Computed values

According to r²SCAN, a near-interface oxygen vacancy in the a-Al$_{2}$O$_{3}$/ZnO(11$\bar{2}$0) stack (a-Al$_{2}$O$_{3}$ side, 0.8 Å from interface 2, local coordination 2 Al + 1 Zn) (remark: one site in one model; one charge is only metastable; not converged with the cell's size; the same calculation in HSE06 missed its lab check) has a thermodynamic charge-state transition energy (+1/0) from the valence band top of ZnO of 1.37 eV.